Calculated properties

the first intermediate in the aqueous cleavage of the Ge-Sn bond of GeF3-SnH3 (a cluster model of GeSn) by F⁻, 3 further explicit waters, etchant at 1 mol/L, associative path; at this point: adduct | ωB97M-V/SMD//B3LYP-D4 | Ge(central)–Sn(leaving) Wiberg index: 0.86 | partial charge on the central Ge from IAO population analysis: 1.39 e | partial charge on the leaving tin from intrinsic atomic orbital analysis: 0.57 e
first intermediate in the aqueous cleavage of the Ge-Sn bond of Ge(OH)3-SnH3 (a cluster model of GeSn) by water, 3 further explicit waters, in pure water, associative path; at this point: adduct | ωB97M-V/SMD//B3LYP-D4 | Ge(central)–Sn(leaving) Wiberg index: 0.87 | partial charge on the central Ge from IAO population analysis: 1.26 e | partial charge on the leaving tin from intrinsic atomic orbital analysis: 0.51 e